Computed values

Q: What does PBEsol + dilute-defect thermodynamics give for Al2La (Fd-3m) (0.2 at.% excess Al) (remark: the same calculation in r2SCAN missed its lab check on diffusion in compounds; a lower path may exist)?
A: The apparent activation energy for interstitial-mediated diffusion at 300 °C, La interstitial, formation plus migration is 6.58 eV.